DFT results

NiAs-type MoN [P63/mmc] by r2SCAN meta-GGA => stiffness matrix element C11 606 GPa, stiffness matrix element C12 213 GPa, stiffness matrix element C13 237 GPa, stiffness matrix element C33 802 GPa, stiffness matrix element C44 280 GPa
beta-Sr2SiO4 [P21/c] by r2SCAN meta-GGA => stiffness matrix element C44 49.3 GPa, stiffness matrix element C55 36.7 GPa, stiffness matrix element C66 55.7 GPa, stiffness matrix element C15 -9.7 GPa, stiffness matrix element C25 -3.2 GPa, stiffness matrix element C35 1.3 GPa
Y2NiRhAl [Imm2] by r2SCAN meta-GGA => stiffness matrix element C11 157 GPa, stiffness matrix element C12 94.3 GPa, stiffness matrix element C13 80.9 GPa, stiffness matrix element C22 152 GPa, stiffness matrix element C23 55.4 GPa, stiffness matrix element C33 175 GPa
Zn₂MoO₄(TeO₃) [P2₁] by r2SCAN meta-GGA => stiffness matrix element C46 3.6 GPa
C₁₄H₁₂MnN₂O₄S [P1̄] by r2SCAN+rVV10 => stiffness matrix element C44 13.4 GPa, stiffness matrix element C55 7.4 GPa, stiffness matrix element C66 8.4 GPa, stiffness matrix element C14 -2.0 GPa, stiffness matrix element C15 0.1 GPa, stiffness matrix element C16 1.8 GPa
Y2ScSe4 [Imma] by r2SCAN+rVV10 => stiffness matrix element C44 36.0 GPa, stiffness matrix element C55 33.7 GPa, stiffness matrix element C66 53.9 GPa
La₃FeO₇ [Cmcm] by r2SCAN+U => stiffness matrix element C11 240 GPa, stiffness matrix element C12 106 GPa, stiffness matrix element C13 97.7 GPa, stiffness matrix element C22 167 GPa, stiffness matrix element C23 48.1 GPa, stiffness matrix element C33 178 GPa
HfTiAl2 [P4/mmm] by r2SCAN meta-GGA => stiffness matrix element C11 207 GPa, stiffness matrix element C12 70.2 GPa, stiffness matrix element C13 86.3 GPa, stiffness matrix element C33 166 GPa, stiffness matrix element C44 115 GPa, stiffness matrix element C66 52.7 GPa
BiP4O12 [C2/c] by r2SCAN meta-GGA => stiffness matrix element C44 24.1 GPa, stiffness matrix element C55 37.7 GPa, stiffness matrix element C66 35.9 GPa, stiffness matrix element C15 12.2 GPa, stiffness matrix element C25 -6.7 GPa, stiffness matrix element C35 11.5 GPa
CaLaZn [I4mm] by r2SCAN meta-GGA => stiffness matrix element C11 55.2 GPa, stiffness matrix element C12 13.4 GPa, stiffness matrix element C13 21.4 GPa, stiffness matrix element C33 47.9 GPa, stiffness matrix element C44 21.3 GPa, stiffness matrix element C66 26.0 GPa
TiV2Ga [Ama2] by r2SCAN meta-GGA => stiffness matrix element C44 80.7 GPa, stiffness matrix element C55 62.8 GPa, stiffness matrix element C66 66.4 GPa
C₈H₂₀N₁₄Ni [P1̄] by r2SCAN+rVV10 => stiffness matrix element C44 9.3 GPa, stiffness matrix element C55 12.2 GPa, stiffness matrix element C66 23.6 GPa, stiffness matrix element C14 3.2 GPa, stiffness matrix element C15 -5.9 GPa, stiffness matrix element C16 -15.7 GPa
Ce₂WN₄ [I4/mmm] by r2SCAN meta-GGA => stiffness matrix element C11 406 GPa, stiffness matrix element C12 92.9 GPa, stiffness matrix element C13 117 GPa, stiffness matrix element C33 361 GPa, stiffness matrix element C44 99.0 GPa, stiffness matrix element C66 80.1 GPa
FeCoAl₂ [Pmma] by r2SCAN meta-GGA => stiffness matrix element C44 133 GPa, stiffness matrix element C55 45.0 GPa, stiffness matrix element C66 145 GPa
La₈Rh₂C [C2/m] by r2SCAN meta-GGA => stiffness matrix element C44 12.0 GPa, stiffness matrix element C55 17.8 GPa, stiffness matrix element C66 12.8 GPa, stiffness matrix element C15 -8.1 GPa, stiffness matrix element C25 -7.0 GPa, stiffness matrix element C35 -3.3 GPa
YZrRuIr [P4mm] by r2SCAN meta-GGA => stiffness matrix element C11 244 GPa, stiffness matrix element C12 127 GPa, stiffness matrix element C13 109 GPa, stiffness matrix element C33 247 GPa, stiffness matrix element C44 58.8 GPa, stiffness matrix element C66 61.9 GPa
W2MoMn3B4 [Amm2] by r2SCAN meta-GGA => stiffness matrix element C11 479 GPa, stiffness matrix element C12 189 GPa, stiffness matrix element C13 158 GPa, stiffness matrix element C22 535 GPa, stiffness matrix element C23 124 GPa, stiffness matrix element C33 444 GPa
BaLa₂Cr₂TiO₉ [Cmmm] by r2SCAN+U => stiffness matrix element C44 106 GPa, stiffness matrix element C55 113 GPa, stiffness matrix element C66 120 GPa
MnSc₂VO₆ [P1] by r2SCAN+U => stiffness matrix element C44 72.6 GPa, stiffness matrix element C55 69.3 GPa, stiffness matrix element C66 78.1 GPa, stiffness matrix element C14 12.7 GPa, stiffness matrix element C15 -10.5 GPa, stiffness matrix element C16 4.6 GPa
Ba₂SiTe₅ [Cm] by r2SCAN+rVV10 => stiffness matrix element C11 36.9 GPa, stiffness matrix element C12 18.8 GPa, stiffness matrix element C13 15.1 GPa, stiffness matrix element C22 53.4 GPa, stiffness matrix element C23 11.1 GPa, stiffness matrix element C33 36.5 GPa
MgSc₂Zr₃N₆ [C2/m] by r2SCAN meta-GGA => stiffness matrix element C11 428 GPa, stiffness matrix element C12 113 GPa, stiffness matrix element C13 120 GPa, stiffness matrix element C22 462 GPa, stiffness matrix element C23 108 GPa, stiffness matrix element C33 436 GPa
ZrO2 [Pnma] by r2SCAN meta-GGA => stiffness matrix element C44 105 GPa, stiffness matrix element C55 37.7 GPa, stiffness matrix element C66 77.0 GPa
Y₄PtPSe₂ [P2/m] by r2SCAN meta-GGA => stiffness matrix element C11 117 GPa, stiffness matrix element C12 48.0 GPa, stiffness matrix element C13 62.4 GPa, stiffness matrix element C22 139 GPa, stiffness matrix element C23 54.4 GPa, stiffness matrix element C33 116 GPa
AgAs₂O₆ [C2/m] by r2SCAN meta-GGA (remark: elastically unstable) => stiffness matrix element C11 366 GPa, stiffness matrix element C12 138 GPa, stiffness matrix element C13 82.9 GPa, stiffness matrix element C22 309 GPa, stiffness matrix element C23 59.1 GPa, stiffness matrix element C33 166 GPa